{"compound": "TiAl3 (titanium trialuminide)", "space_group": "I4/mmm", "system": "(001) facet, D022 structure, 17.1 Å slab, relaxed in the 1×1 cell, cut between atomic planes 2.14 Å apart, with Al outermost on one side and Ti and Al on the other, on the side cut with Ti and Al outermost, for the Al atom 2.11 Å below the outermost atom", "method": "r²SCAN", "remark": "r2SCAN probably overstates the clean faces' magnetism", "z − z_bulk (z along the outward surface normal) [Å]": -0.01, "magnitude of the lateral shift from the unrelaxed bulk position [Å]": 0.00, "Bader charge [e]": -0.31, "minimum Al-Al distance [Å]": 2.702, "local magnetic moment [Bohr magnetons]": 0.01}